Calculated properties

- LuScTa2O8 (C2, no. 5): DFT-r2SCAN lowest optical phonon at the zone centre (negative if imaginary) 107.6 cm⁻¹, mean electronic relative permittivity 4.656, long-wavelength refractive index (mean over directions) 2.158
- Cu2In3 (P-3m1): PET-OMat-S (machine-learned potential) lowest optical phonon at the zone centre (negative if imaginary) 65.52 cm⁻¹
- ordered PbS0.2Te0.8 (R-3m, no. 166): MACE-MPA-0 (machine-learned potential) (remark: without LO-TO splitting) highest zone-center phonon frequency 204 cm⁻¹
- Cu2Au2Ag (C2/c, no. 15), (001) plane strained biaxially by -0.75%: DFT-PBEsol lowest optical phonon at the zone centre (negative if imaginary) 35.89 cm⁻¹